First-principles data

Within r²SCAN, with faces that a learned potential relaxed and DFT didn't, Ca5Ge2HI in I4/mcm (face: (0 0 1)) is found to have a formation energy of a 5 nm particle, from slabs that a learned potential relaxed and DFT didn't of -0.699 eV per atom. Within GGA-PBEsol, the Zr3N4(11-20) surface in R3m, rhombohedral is found to have a surface energy of 1.9 J/m².